DFT results

Compound  Symmetry  Theory  Remark  E_mix (ref. Mn₂CoO₆ and Mn₂CoS₆, both C2/m) [meV per atom]
Mn2CoS2O4  Cm  r²SCAN+rVV10  doubtful: the cell and its end members may not have kept one structure  47.04